DFT (LDA) run on PdSi2Ti [P2_1/m, monoclinic] finished: electronic density of states near the Fermi level (within about 0.2 eV) = 0.337 states/eV per atom
DFT (PBEsol) run on GePtS2Se2, iodine at the selenium position in a sheet, sublattice concentration 1/12 finished: a-axis lattice constant = 3.539 angstrom, unit-cell parameter b = 6.155 angstrom, thickness excluding van der Waals radii = 3.375 angstrom, mean dopant-site bond length (CN = 3) = 2.817 angstrom, ΔA_atom/A_atom = 0.302 %
DFT (LDA) run on SnGeSSe3, Al substituting for Ge in a sheet, 25% Al (remark: doubtful) finished: total spin magnetic moment of the cell = 0.000 μ_B, maximum site-projected spin moment = 0.000 μ_B
DFT (PBEsol) run on δ-MoN [P63mc], Sn substituting for Mo (site 2 of 2), 1 in 16 finished: electronic density of states near the Fermi level (within about 0.4 eV) = 0.457 states/eV per atom